Simulation summary

| Crystal | Space group | System | Functional | Result | experimental value |
|---|---|---|---|---|---|
| HfZr3O8 | Pmm2 | - | PBEsol | lattice parameter a 3.578 Å; length of lattice vector b 7.155 Å; unit cell dimension c 5.165 Å | - |
| GeSb2Te4 | R3m | - | r2SCAN+rVV10 | lattice parameter a 4.241 Å; unit cell dimension c 42.02 Å; mass per unit volume 6.290 g/cm^3; average nearest-neighbour interatomic distance 2.964 Å; average interlayer spacing 14.01 Å | GeSb2Te4 (stable, layered, R-3m): density 6.467 g/cm³ (calculated from lattice parameters) |
| Bi3Te2S | P-3m1 | O substituting for S, 1 in 6 | PBE+D3(BJ) | lattice parameter a 4.309 Å; unit cell dimension c 22.80 Å; mean dopant-site bond length (CN = 3) 2.335 Å; ΔV/V (per-atom volumes) -1.746 % | - |
| beta-lithium antimonide | - | point defect Pb_Li (next to 8 Li), 8.33% Pb substitution | PBE | lattice parameter a 6.740 Å; mean dopant-site bond length (CN = 8) 2.936 Å; ΔV/V (per-atom volumes) 8.680 % | - |